r2SCAN gives vacancy-mediated migration of Ca in hexagonal zirconium boride (P6/mmm, no. 191) (substitutional on the Zr site, paired with a Zr vacancy, chemical potentials limited by the elemental phases or spontaneous vacancy formation, competing compounds neglected) (remark: this method missed its lab check; may not be converged with the cell's size; diffusion in real samples may be far faster) a Zr-rich activation energy for diffusion via equilibrium vacancies of 11.22 eV and a B-rich activation energy for diffusion via equilibrium vacancies of 8.02 eV. r2SCAN + a Boltzmann size-effect model gives MoCo2B4 (Immm) ((100) top surface, current along [010], single crystal with fully diffuse surfaces) (remark: not checked against measurements; its bulk resistivity comes from a calculation that missed its lab check) a resistivity at 295 K for a film thickness of 5 nm of 17.5 μΩ-cm, a resistivity at 295 K for a film thickness of 10 nm of 13.3 μΩ-cm and a resistivity at 295 K for a film thickness of 20 nm of 11.1 μΩ-cm.